DFT (PBEsol) predicts that Rb2KVO8 [I-42m, #121] (remark: doubtful) has a directional harmonic mean hole mass ⟨1/m_h*⟩⁻¹ of 3.925 mₑ.
DFT (PBEsol) predicts that Cd3Te3O10 [P2_1, #4] has a directional harmonic mean hole mass ⟨1/m_h*⟩⁻¹ of 2.650 mₑ.
WC predicts that Sc2HfO5 [Cmc2_1, #36] (remark: doubtful) has a directional harmonic mean hole mass ⟨1/m_h*⟩⁻¹ of 1.191 mₑ.
PW91 gives HfGeO4 [Cmmm, #65] a directional harmonic mean hole mass ⟨1/m_h*⟩⁻¹ of 1.756 mₑ.
revPBE predicts that ordered SrHf0.5Ti0.5O3 [Amm2, #38] (remark: doubtful) has a directional harmonic mean hole mass ⟨1/m_h*⟩⁻¹ of 1.394 mₑ.
DFT-LDA predicts that ScInN2 [R-3m] has a directional harmonic mean hole mass ⟨1/m_h*⟩⁻¹ of 0.410 mₑ.
DFT (PBE) predicts that LiNbS3 [R3c, #161] (+1% biaxial strain parallel to (0001)) has a directional harmonic mean hole mass ⟨1/m_h*⟩⁻¹ of 0.828 mₑ, a strain-induced change in total energy of 0.863 meV per atom and a mean in-plane stress σ_∥ (positive = tensile) of 0.871 GPa.
DFT (r2SCAN) gives SiGe [P-3m1] (-4.5% uniaxial strain along [0001]) a directional harmonic mean hole mass ⟨1/m_h*⟩⁻¹ of 0.245 mₑ, a strain-induced change in total energy of 27.34 meV per atom and an axial stress under uniaxial loading (tensile positive) of -9.082 GPa.
SCAN gives HfSiO4 [Cmmm, #65] a directional harmonic mean hole mass ⟨1/m_h*⟩⁻¹ of 1.672 mₑ.
DFT (PBEsol) gives Li2SrSiO4 [P3_121, #152] a directional harmonic mean hole mass ⟨1/m_h*⟩⁻¹ of 3.279 mₑ.
DFT (r2SCAN) gives löllingite-type RuAs2 a directional harmonic mean hole mass ⟨1/m_h*⟩⁻¹ of 0.293 mₑ.
revPBE gives 4H-SiC a directional harmonic mean hole mass ⟨1/m_h*⟩⁻¹ of 0.620 mₑ. In the lab, SiC (P63mc) shows a hole mass of 1 m_e (4H, 300 K).